## Pt (111) coating on NiSi2 (110)
r2SCAN+rVV10 results
remark: this method failed its lab check
work of separation: 3.95 J/m²
work of adhesion (at most twice the metal's surface energy): 3.95 J/m²
contact angle: 28 degrees

## PbTa/a-Al2O3 interface
r2SCAN with HSE06 band edges results
remark: a learned potential made the glass; doubtful
hole barrier: 4.045 eV

## VCoSi/AlN (10-10) contact
DFT-r2SCAN results
interface energy: 3.09 J/m²

## Ti2Ga/H-terminated diamond (111) contact
r2SCAN with HSE06 band edges results
remark: this method failed its lab check
electron barrier: 4.64 eV
hole barrier: 0.66 eV

## Rh/ZnO (000-1) contact
DFT-r2SCAN results
interface energy: 2.00 J/m²

## P-4m2 InGaP2 (100) [zincblende (110)]/P-4m2 AlGaAs2 (100) [zincblende (110)] junction
DFT-HSE06 results
remark: not checked against measurements
valence offset (film less substrate): -0.12 eV
conduction offset (film less substrate): -0.09 eV

## Ag (001) coating on Li2SiO3 (100)
r2SCAN+rVV10 results
spacing: 2.52 Å

## AgCo/a-Al2O3 interface
DFT-r2SCAN results
remark: a learned potential made the glass
work function of the parted electrode: 4.106 eV
unrelaxed work of separation: 0.591 J/m²

## AlAs0.3125P0.6875/In0.1875Ga0.8125P heterostructure on In0.1875Ga0.8125P(001)
HSE06+SOC results
electron barrier from the first layer into the second: 0.504 eV
hole barrier from the first layer into the second: -0.392 eV
computed first layer's gap: 2.089 eV
computed second layer's gap: 2.201 eV

## Pmmn Cu3Sn (001) on Immm Sr2PdO3 (001)
r2SCAN+rVV10 results
remark: this method failed a lab check: work of separation
work of separation: 0.70 J/m²

## C49-TiSi2/c-BN (001) contact
r2SCAN with HSE06 band edges results
remark: this method failed its lab check
electron barrier: 3.48 eV
hole barrier: 2.31 eV

## Ccce AuSn4 (001)/P42/mnm TiO2 (110)
r2SCAN+rVV10 with HSE06 band edges results
remark: this method failed a lab check: a barrier's change between two metals on one substrate
electron barrier: 0.43 eV
hole barrier: 2.94 eV